Simulation summary

Q: What does HSE03 give for Sn2Ge4Te3Se3 [Cm, no. 8] (remark: doubtful: it includes the strain energy of another functional's geometry)?
A: The E_mix (ref. SnGe2Te3 and SnGe2Se3, both Cm) is 2.137 meV/atom.